WS2, doped with 10^20.7 cm⁻³ Nb, grown at 1050 °C with anion share 0.8 was studied in VASP (PBEsol with hybrid band edges) (remark: an upper limit), where its log10 of the compensating charge concentration in cm⁻³ equals 12.
Cu₂O grown at 1020 °C (anion share 0.25) with Li at a doping level of 10^19 cm⁻³ was studied in HSE06 defect energies in mass-action equilibrium, where its log10 of the compensating charge concentration in cm⁻³ equals 14.97.
Ge with 10% Si, doped with 10^20.15 cm⁻³ Ga, grown at 600 °C was studied in VASP (PBEsol) (remark: an upper limit), where its log10 of the compensating charge concentration in cm⁻³ equals 12.
Within VASP (PBEsol), SnS–SnSe mixed crystal with 10% SnSe and Na impurities at a density of 10^18.55 cm⁻³ (growth conditions: 400 °C, anion share 0.85) (remark: an upper limit) is found to have a log10 of the compensating charge concentration in cm⁻³ of 12.
Within our DFT code (r2SCAN), a crystal of WSe₂ with niobium doping of 10^19.5 per cm³, thermally annealed at 425 °C following 1000 °C growth at anion share 0.3 under hydrogen at 10^−3.5 bar (remark: an upper limit) is found to have a log10 of the compensating charge concentration in cm⁻³ of 12.
Within VASP (PBEsol), aluminum-doped 4H-SiC with a doping concentration of 10^18.25 cm⁻³, annealed at 1200 °C after growth at 1300 °C, an anion share of 1 and a hydrogen pressure of 10^−1 bar (remark: hydrogen from H2 or its compound with the anion, whichever gives it the lower chemical potential; an upper limit) is found to have a log10 of the compensating charge concentration in cm⁻³ of 12.
Within VASP (PBEsol with hybrid band edges), CuGaO2, doped with 10^15 cm⁻³ Be, grown at 900 °C with anion share 0.9 and copper share 1 is found to have a log10 of the compensating charge concentration in cm⁻³ of 19.39.
Within VASP (PBEsol), a crystal of SnS with sodium doping of 10^18.3 per cm³, thermally annealed at 275 °C following 400 °C growth at anion share 1 under hydrogen at 10^−2.5 bar (remark: hydrogen from H2 or its compound with the anion, whichever gives it the lower chemical potential; an upper limit) is found to have a log10 of the compensating charge concentration in cm⁻³ of 12.
Si, doped with 10^18.15 cm⁻³ Al, grown at 1200 °C was studied in our DFT code (r2SCAN) (remark: an upper limit), where its log10 of the compensating charge concentration in cm⁻³ equals 12.
a 4H-SiC crystal grown at 1425 °C (anion share 0.3) with Ga incorporated at 10^17 cm⁻³ was studied in HSE06 defect energies in mass action (remark: an upper limit), where its log10 of the compensating charge concentration in cm⁻³ equals 12.
BAs grown at 900 °C (anion share 0.1) with Be at a doping level of 10^18.75 cm⁻³ was studied in VASP (PBEsol) (remark: an upper limit), where its log10 of the compensating charge concentration in cm⁻³ equals 12.
Within HSE (25% exact exchange in Si, 33% in Ge) defect energies with mass action, Ge:Ga,Sn grown at 900 °C with [Ga] = 10^19.92 cm⁻³ and [Sn] = 10^20 cm⁻³ (remark: an upper limit) is found to have a log10 of the compensating charge concentration in cm⁻³ of 12.
Within HSE (25% exact exchange in Si, 33% in Ge) defect energies with mass action, Si:B (N_B = 10^18.15 cm⁻³, T_growth = 1000 °C) (remark: an upper limit) is found to have a log10 of the compensating charge concentration in cm⁻³ of 12.
Within VASP (PBEsol with hybrid band edges), CuAlO₂ co-doped with 10^20.3 cm⁻³ Mg and 10^16 cm⁻³ Ag and grown at 1000 °C with an anion share of 1 and a Cu share of 0.9 is found to have a log10 of the compensating charge concentration in cm⁻³ of 18.48 and a solute supersaturation Δμ of 0.0283 eV.
AlN, doped with 10^15.7 cm⁻³ Mg and 10^19 cm⁻³ In, grown at 1100 °C with anion share 1 and 10^0 bar of hydrogen, annealed at 850 °C was studied in our DFT code (r2SCAN) (remark: hydrogen from H2 or its compound with the anion, whichever gives it the lower chemical potential; an upper limit), where its log10 of the compensating charge concentration in cm⁻³ equals 12.
Within VASP (PBEsol with hybrid band edges), Si, doped with 10^18.7 cm⁻³ B, grown at 450 °C (remark: an upper limit) is found to have a log10 of the compensating charge concentration in cm⁻³ of 12.
GaSb grown at 400 °C (anion share 0.62) with Zn at a doping level of 10^18.16 cm⁻³ was studied in VASP (PBEsol) (remark: an upper limit), where its log10 of the compensating charge concentration in cm⁻³ equals 12.
SnO grown at 450 °C (anion share 0.2) with Na at a doping level of 10^15.4 cm⁻³ was studied in VASP (PBEsol with hybrid band edges) (remark: an upper limit), where its log10 of the compensating charge concentration in cm⁻³ equals 12.
Within VASP (PBEsol), GaAs, doped with 10^18.5 cm⁻³ Zn, grown at 700 °C with anion share 0.2 and 10^−2 bar of hydrogen, annealed at 500 °C (remark: an upper limit) is found to have a log10 of the compensating charge concentration in cm⁻³ of 12.
MoSe₂ grown at 1100 °C (anion share 0.6) with Nb at a doping level of 10^20.7 cm⁻³ was studied in VASP (PBEsol with hybrid band edges) (remark: an upper limit), where its log10 of the compensating charge concentration in cm⁻³ equals 12.
ZnTe, doped with 10^17 cm⁻³ P, grown at 400 °C with anion share 0.5 was studied in VASP (PBEsol with hybrid band edges) (remark: an upper limit), where its log10 of the compensating charge concentration in cm⁻³ equals 12.
Ge:Ga (N_Ga = 10^20.3 cm⁻³, T_growth = 700 °C) was studied in HSE (25% exact exchange in Si, 33% in Ge) defect energies with mass action (remark: an upper limit), where its log10 of the compensating charge concentration in cm⁻³ equals 12.
Within HSE (33% exact exchange) defect energies in mass action, GaAs, doped with 10^16.8 cm⁻³ Zn, grown at 760 °C with anion share 0.5 (remark: an upper limit) is found to have a log10 of the compensating charge concentration in cm⁻³ of 12.
GeSi:Ga (50% Si, N_Ga = 10^19.5 cm⁻³, T_growth = 475 °C) was studied in VASP (PBEsol) (remark: an upper limit), where its log10 of the compensating charge concentration in cm⁻³ equals 12.